Calculated properties

Q: What does r2SCAN, averaged at 300 K, over all directions give for Sb$_{2}$SiO$_{5}$ (Cmc2$_{1}$)?
A: The average hole effective mass is 3.64 m₀.